DFT results

Crystal, System, Functional, Remark, Result
H3PO4-mediated Si–O bond scission in aqueous SiF3-OSn(OH)3 (a molecular model of tin silicate), "3 additional explicit H₂O, etchant at 1 mol L⁻¹, associative reaction path", LC-ωPBE-D3(BJ)/SMD//B3LYP-D4, "this method missed its lab check; includes the metal's uptake of water; the metal may hold too few waters; forms with a further bridge, which can be much lower, were left out", "Gibbs energy of the reactant complex relative to the separated reactants (25 °C) -49.7 kJ/mol; Gibbs energy of the first transition state relative to the separated reactants (Si-O forms, 25 °C) -14.0 kJ/mol; Gibbs energy of the first intermediate relative to the separated reactants (adduct, 25 °C) -48.2 kJ/mol; Gibbs energy of the second transition state relative to the separated reactants (2 H transfers, 25 °C) -19.0 kJ/mol; Gibbs energy of the second intermediate relative to the separated reactants (adduct, 25 °C) -30.4 kJ/mol; Gibbs energy of the third transition state relative to the separated reactants (Si-O forms, 25 °C) -19.5 kJ/mol"
"the aqueous oxidation of the Si-Si bond of Si(OH)2-Si on an edge of a ten-atom cage cut from silicon and capped with H, as on a (100) face (a cluster model of silicon) by H2O2 with HF", "3 further explicit waters, etchant at 1 mol/L, its parts already together, multistep oxidation", ωB97M-V/C-PCM//B3LYP-D4, this method missed its lab check, "Gibbs energy of the reactant complex relative to the separated reactants (25 °C) 12.2 kJ/mol; Gibbs energy of the intermediate relative to the separated reactants (adduct, 25 °C) 73.1 kJ/mol; Gibbs energy of the second transition state relative to the separated reactants (Si-O forms, Si-Si breaks, O-O breaks and 2 H transfers, 25 °C) 90.5 kJ/mol; Gibbs energy of the product complex relative to the separated reactants (25 °C) -509.5 kJ/mol"
"aqueous cleavage of the Ga-O bond of Ga(OH)2(H2O)-OZn(OH)(H2O)2 (a cluster model of an oxide of In, Ga, Zn or Sn, such as IGZO or ITO) by oxalic acid", "3 added explicit waters, c(etchant) = 1 mol/L, via initial addition of the new group to the metal", PBE0-D3(BJ)/SMD//B3LYP-D4, "this method missed its lab check; includes the metal's uptake of water; the metal may hold too few waters; forms with a further bridge, which can be much lower, were left out", "Gibbs energy of the reactant complex relative to the separated reactants (25 °C) -58.9 kJ/mol; Gibbs energy of the first transition state relative to the separated reactants (Ga-O forms, 25 °C) -21.8 kJ/mol; Gibbs energy of the third transition state relative to the separated reactants (Ga-O breaks and H transfer, 25 °C) -18.1 kJ/mol"
"WO2(OH)–OWO2OH + H2O (aqueous W–O cleavage, WO3 cluster model)", "cluster-continuum, 1 added explicit waters, pure H2O, hydrolysis path", LC-ωPBE-D3(BJ)/SMD//B3LYP-D4, "this method missed its lab check; includes the metal's uptake of water; the metal may hold too few waters; forms with a further bridge, which can be much lower, were left out", "Gibbs energy of the reactant complex relative to the separated reactants (25 °C) -19.2 kJ/mol; Gibbs energy of the transition state relative to the separated reactants (W-O breaks, 25 °C) 17.7 kJ/mol; Gibbs energy of the product complex relative to the separated reactants (25 °C) 11.6 kJ/mol"
the aqueous cleavage of the Si-N bond of SiF3-NHSiH3 (a cluster model of silicon nitride) by F⁻, "2 further explicit waters, etchant at 1 mol/L, associative path", ωB97M-V/C-PCM//B3LYP-D4, this method missed its lab check, "Gibbs energy of the reactant complex relative to the separated reactants (25 °C) 17.0 kJ/mol; Gibbs energy of the first transition state relative to the separated reactants (Si-F forms, 25 °C) 17.2 kJ/mol; Gibbs energy of the first intermediate relative to the separated reactants (adduct, 25 °C) -51.0 kJ/mol; Gibbs energy of the second intermediate relative to the separated reactants (adduct, 25 °C) -16.8 kJ/mol; Gibbs energy of the third transition state relative to the separated reactants (2 H transfers, 25 °C) -1.4 kJ/mol; Gibbs energy of the third intermediate relative to the separated reactants (adduct, 25 °C) -71.8 kJ/mol"
Si–O bond cleavage in SiF3-OSi(OH)3 (a cluster model of SiO2) by OH⁻ in aqueous solution, "6 additional explicit H₂O, etchant at 1 mol L⁻¹, associative reaction path", ωB97M-V/C-PCM//B3LYP-D4, this method missed its lab check, "Gibbs energy of the reactant complex relative to the separated reactants (25 °C) -23.6 kJ/mol; Gibbs energy of the first transition state relative to the separated reactants (Si-O forms, 25 °C) -25.9 kJ/mol; Gibbs energy of the first intermediate relative to the separated reactants (adduct, 25 °C) -39.0 kJ/mol; Gibbs energy of the second transition state relative to the separated reactants (2 H transfers, 25 °C) -35.0 kJ/mol; Gibbs energy of the second intermediate relative to the separated reactants (adduct, 25 °C) -87.9 kJ/mol; Gibbs energy of the third transition state relative to the separated reactants (Si-O forms, 25 °C) -60.9 kJ/mol"
aqueous cleavage of the Si-H bond in SiH(NH2)2-H (cluster model of H-rich nitride or polysilazane) by OH⁻, "3 additional explicit H₂O, etchant at 1 mol L⁻¹, associative reaction path", ωB97M-V/SMD//B3LYP-D4, this method missed its lab check, "Gibbs energy of the reactant complex relative to the separated reactants (25 °C) 33.7 kJ/mol; Gibbs energy of the first transition state relative to the separated reactants (Si-O forms and H transfer, 25 °C) 58.1 kJ/mol; Gibbs energy of the first intermediate relative to the separated reactants (adduct, 25 °C) 24.5 kJ/mol; Gibbs energy of the second transition state relative to the separated reactants (Si-H breaks, 25 °C) 50.8 kJ/mol; Gibbs energy of the second intermediate relative to the separated reactants (with the bond broken and a new group on the center, 25 °C) 12.7 kJ/mol; Gibbs energy of the third transition state relative to the separated reactants (H transfer, 25 °C) 21.3 kJ/mol"
"hydrolysis of Si-O in SiH3-OH by water with H3PO4 assisting, in aqueous solution", "3 additional explicit H₂O, etchant at 1 mol L⁻¹, associative reaction path", LC-ωPBE-D3(BJ)/SMD//B3LYP-D4, this method missed its lab check, "Gibbs energy of the reactant complex relative to the separated reactants (25 °C) 16.8 kJ/mol; Gibbs energy of the intermediate relative to the separated reactants (adduct, 25 °C) 54.0 kJ/mol; Gibbs energy of the product complex relative to the separated reactants (25 °C) 19.3 kJ/mol"
aqueous cleavage of the Si-O bond of Si(NH2)3-OSiH3 (a cluster model of silicon oxynitride) by HO2⁻ (keeping its O-O bond), "3 additional explicit H₂O, etchant at 1 mol L⁻¹, associative reaction path", PBE0-D3(BJ)/SMD//B3LYP-D4, this method missed its lab check, "Gibbs energy of the reactant complex relative to the separated reactants (25 °C) 11.1 kJ/mol; Gibbs energy of the first transition state relative to the separated reactants (Si-O forms and H transfer, 25 °C) 52.9 kJ/mol; Gibbs energy of the first intermediate relative to the separated reactants (adduct, 25 °C) 11.2 kJ/mol; Gibbs energy of the second transition state relative to the separated reactants (H transfer, 25 °C) 16.3 kJ/mol; Gibbs energy of the second intermediate relative to the separated reactants (adduct, 25 °C) -13.6 kJ/mol; Gibbs energy of the third transition state relative to the separated reactants (Si-O forms, 25 °C) 54.1 kJ/mol"
"InCl2(H2O)–NHIn(OH)2(H2O) + H2O (aqueous In–N cleavage, InN cluster model)", "hydrolysis pathway, in pure water, 3 extra water molecules treated explicitly", ωB97M-V/SMD//B3LYP-D4, "this method missed its lab check; includes the metal's uptake of water; the metal may hold too few waters; forms with a further bridge, which can be much lower, were left out", "Gibbs energy of the reactant complex relative to the separated reactants (25 °C) -30.2 kJ/mol; Gibbs energy of the transition state relative to the separated reactants (In-N breaks and 2 H transfers, 25 °C) 29.7 kJ/mol; Gibbs energy of the product complex relative to the separated reactants (25 °C) -50.3 kJ/mol"
oxidation of the Si-H bond of Si(OH)3-H by H2O2 in aqueous NH3, "stepwise oxidation mechanism, with 3 additional explicit waters, etchant as a preformed complex at 1 M", LC-ωPBE-D3(BJ)/SMD//B3LYP-D4, this method missed its lab check, "Gibbs energy of the reactant complex relative to the separated reactants (25 °C) 13.0 kJ/mol; Gibbs energy of the first transition state relative to the separated reactants (Si-O forms, 25 °C) 56.0 kJ/mol; Gibbs energy of the intermediate relative to the separated reactants (adduct, 25 °C) 34.6 kJ/mol; Gibbs energy of the second transition state relative to the separated reactants (H-O forms, Si-H breaks, O-O breaks and H transfer, 25 °C) 107.1 kJ/mol; Gibbs energy of the product complex relative to the separated reactants (25 °C) -422.7 kJ/mol"
"breaking of the Si-B bond in SiF3-BH3⁻ by OH⁻ in aqueous solution, with the anion as a cluster model of boron-doped silicon", "3 additional explicit H₂O, etchant at 1 mol L⁻¹, associative reaction path", r2SCAN-D4/SMD//B3LYP-D4, this method missed its lab check; continuum solvation is poor at so high a charge, "Gibbs energy of the reactant complex relative to the separated reactants (25 °C) 37.7 kJ/mol; Gibbs energy of the first transition state relative to the separated reactants (Si-O forms, 25 °C) 61.9 kJ/mol; Gibbs energy of the first intermediate relative to the separated reactants (adduct, 25 °C) 28.0 kJ/mol; Gibbs energy of the second transition state relative to the separated reactants (H transfer, 25 °C) 91.1 kJ/mol; Gibbs energy of the second intermediate relative to the separated reactants (adduct, 25 °C) 6.4 kJ/mol; Gibbs energy of the third transition state relative to the separated reactants (H transfer, 25 °C) 4.2 kJ/mol"
aqueous cleavage of the Si-H bond of Si-H on the dimer of a nine-atom cage cut from Si(100) and capped with H (a cluster model of silicon) by HF with H3O⁺, "3 additional explicit water molecules, 1 M preassociated etchant, direct pathway without adduct formation", PBE0-D3(BJ)/SMD//B3LYP-D4, this method missed its lab check, "Gibbs energy of the reactant complex relative to the separated reactants (25 °C) 26.5 kJ/mol; Gibbs energy of the transition state relative to the separated reactants (Si-F forms, Si-H breaks and H transfer, 25 °C) 130.3 kJ/mol"
Si–O bond cleavage in Si(OH)2F-OSiH3 (a cluster model of SiO2) by OH⁻ in aqueous solution, "4 additional explicit H₂O, etchant at 1 mol L⁻¹, associative reaction path", r2SCAN-D4/SMD//B3LYP-D4, this method missed its lab check, "Gibbs energy of the reactant complex relative to the separated reactants (25 °C) -37.3 kJ/mol; Gibbs energy of the first transition state relative to the separated reactants (Si-O forms and 2 H transfers, 25 °C) 21.2 kJ/mol; Gibbs energy of the intermediate relative to the separated reactants (adduct, 25 °C) -25.5 kJ/mol; Gibbs energy of the second transition state relative to the separated reactants (Si-O breaks, 25 °C) 6.4 kJ/mol; Gibbs energy of the product complex relative to the separated reactants (25 °C) -32.8 kJ/mol"
solution-phase oxidation of the Ge-Ge linkage of GeH(GeH3)(OH)-GeH3 (a molecular cluster representing germanium) by H2O2 together with NH3 in water, "+3 explicit H2O, [preassociated etchant] = 1 M, one-step oxidation", LC-ωPBE-D3(BJ)/SMD//B3LYP-D4, this method missed its lab check, "Gibbs energy of the reactant complex relative to the separated reactants (25 °C) 17.2 kJ/mol; Gibbs energy of the transition state relative to the separated reactants (2 Ge-O bonds form, Ge-Ge breaks, O-O breaks and H transfer, 25 °C) 135.3 kJ/mol; Gibbs energy of the product complex relative to the separated reactants (25 °C) -345.0 kJ/mol"
the aqueous cleavage of the Si-H bond of SiH(GeH3)2-H (a cluster model of SiGe) by water (helped by H3PO4), "3 further explicit waters, etchant at 1 mol/L, direct path with no adduct", ωB97M-V/C-PCM//B3LYP-D4, this method missed its lab check, "Gibbs energy of the reactant complex relative to the separated reactants (25 °C) 37.3 kJ/mol; Gibbs energy of the transition state relative to the separated reactants (Si-O forms, Si-H breaks and 4 H transfers, 25 °C) 149.0 kJ/mol; Gibbs energy of the product complex relative to the separated reactants (25 °C) -18.6 kJ/mol"
acid hydrolysis of the Ga–O bond in the Ga2O3 cluster model Ga(OH)2(H2O)-OGa(OH)2(H2O) by aqueous H3O⁺, "hydrolysis reaction, 3 additional explicit waters, etchant concentration 1 mol/L", PBE0-D3(BJ)/SMD//B3LYP-D4, "this method missed its lab check; includes the metal's uptake of water; the metal may hold too few waters; forms with a further bridge, which can be much lower, were left out", "Gibbs energy of the reactant complex relative to the separated reactants (25 °C) -12.5 kJ/mol; Gibbs energy of the transition state relative to the separated reactants (Ga-O breaks, 25 °C) 20.0 kJ/mol; Gibbs energy of the product complex relative to the separated reactants (25 °C) -7.1 kJ/mol"
W–O bond cleavage in WO2(OH)-OWO2OH (a cluster model of WO3) by F⁻ in aqueous solution, "6 added explicit waters, c(etchant) = 1 mol/L, via initial addition of the new group to the metal", PBE0-D3(BJ)/SMD//B3LYP-D4, "this method missed its lab check; includes the metal's uptake of water; the metal may hold too few waters; forms with a further bridge, which can be much lower, were left out", "Gibbs energy of the reactant complex relative to the separated reactants (25 °C) -63.2 kJ/mol; Gibbs energy of the first transition state relative to the separated reactants (W-F forms, 25 °C) -43.7 kJ/mol; Gibbs energy of the intermediate relative to the separated reactants (with the bond whole and a new group other than water on the metal, 25 °C) -82.5 kJ/mol; Gibbs energy of the second transition state relative to the separated reactants (W-O breaks, 25 °C) -42.4 kJ/mol; Gibbs energy of the product complex relative to the separated reactants (25 °C) -71.3 kJ/mol"
HF-induced Si–Si bond breaking in the water-solvated silicon model cluster SiH3-SiH3, "2 additional explicit H₂O, etchant at 1 mol L⁻¹, associative reaction path", LC-ωPBE-D3(BJ)/SMD//B3LYP-D4, this method missed its lab check, "Gibbs energy of the reactant complex relative to the separated reactants (25 °C) 28.1 kJ/mol; Gibbs energy of the first transition state relative to the separated reactants (Si-F forms and 2 H transfers, 25 °C) 122.0 kJ/mol; Gibbs energy of the intermediate relative to the separated reactants (adduct, 25 °C) 116.5 kJ/mol; Gibbs energy of the second transition state relative to the separated reactants (Si-Si breaks and H transfer, 25 °C) 124.6 kJ/mol; Gibbs energy of the product complex relative to the separated reactants (25 °C) -51.1 kJ/mol"
"SiGe etching by aqueous OH⁻ plus N(CH3)4⁺ (cluster GeH(OH)2-SiH3, Ge-Si bond broken)", "extra explicit H2O: 3, etchant: 1 mol/L, preassociated, mechanism: associative", PBE0-D3(BJ)/SMD//B3LYP-D4, this method missed its lab check, "Gibbs energy of the reactant complex relative to the separated reactants (25 °C) -0.3 kJ/mol; Gibbs energy of the first transition state relative to the separated reactants (Ge-O forms and 2 H transfers, 25 °C) 29.9 kJ/mol; Gibbs energy of the first intermediate relative to the separated reactants (adduct, 25 °C) 13.3 kJ/mol; Gibbs energy of the second transition state relative to the separated reactants (Ge-Si breaks, 25 °C) 72.6 kJ/mol; Gibbs energy of the second intermediate relative to the separated reactants (with the bond broken and a new group on the center, 25 °C) 66.3 kJ/mol; Gibbs energy of the third transition state relative to the separated reactants (H transfer, 25 °C) 67.5 kJ/mol"
Si–Si oxidation reaction between the ClO⁻ anion and the Si(SiH3)(OH)2–SiH3 molecular cluster model of silicon in water, "concerted oxidation with 3 additional explicit waters, etchant concentration 1 mol L⁻¹", ωB97M-V/C-PCM//B3LYP-D4, this method missed its lab check, "Gibbs energy of the reactant complex relative to the separated reactants (25 °C) 6.7 kJ/mol; Gibbs energy of the transition state relative to the separated reactants (2 Si-O bonds form, Si-Si breaks and O-Cl breaks, 25 °C) 37.3 kJ/mol; Gibbs energy of the product complex relative to the separated reactants (25 °C) -529.5 kJ/mol"
Ti–O bond cleavage in Ti(OH)3-OTi(OH)3 (a cluster model of TiO2) by F⁻ in aqueous solution, "2 added explicit waters, c(etchant) = 1 mol/L, via initial addition of the new group to the metal", ωB97M-V/SMD//B3LYP-D4, "this method missed its lab check; includes the metal's uptake of water; the metal may hold too few waters; forms with a further bridge, which can be much lower, were left out", "Gibbs energy of the reactant complex relative to the separated reactants (25 °C) -8.1 kJ/mol; Gibbs energy of the first transition state relative to the separated reactants (Ti-F forms, 25 °C) 5.7 kJ/mol; Gibbs energy of the intermediate relative to the separated reactants (with the bond whole and a new group other than water on the metal, 25 °C) -30.8 kJ/mol; Gibbs energy of the second transition state relative to the separated reactants (Ti-O breaks, 25 °C) 10.6 kJ/mol; Gibbs energy of the product complex relative to the separated reactants (25 °C) 3.9 kJ/mol"
the aqueous cleavage of the Ge-O bond of Ge(OH)F2-OSiH3 (a cluster model of SiGe's oxide) by F⁻, "3 further explicit waters, etchant at 1 mol/L, associative path", ωB97M-V/SMD//B3LYP-D4, this method missed its lab check, "Gibbs energy of the reactant complex relative to the separated reactants (25 °C) 17.9 kJ/mol; Gibbs energy of the first transition state relative to the separated reactants (Ge-O forms, 25 °C) 18.3 kJ/mol; Gibbs energy of the first intermediate relative to the separated reactants (adduct, 25 °C) -11.7 kJ/mol; Gibbs energy of the second intermediate relative to the separated reactants (adduct, 25 °C) -28.9 kJ/mol; Gibbs energy of the third transition state relative to the separated reactants (Ge-F forms and H transfer, 25 °C) 2.6 kJ/mol; Gibbs energy of the third intermediate relative to the separated reactants (adduct, 25 °C) -3.4 kJ/mol"
Al–O bond cleavage by HF in the aluminum silicate cluster model Al(OH)2(H2O)-OSi(OH)3 in aqueous solution, "3 added explicit waters, c(etchant) = 1 mol/L, via initial addition of the new group to the metal", ωB97M-V/SMD//B3LYP-D4, "this method missed its lab check; includes the metal's uptake of water; the metal may hold too few waters; forms with a further bridge, which can be much lower, were left out", "Gibbs energy of the reactant complex relative to the separated reactants (25 °C) -17.8 kJ/mol; Gibbs energy of the second transition state relative to the separated reactants (H transfer, 25 °C) -20.2 kJ/mol"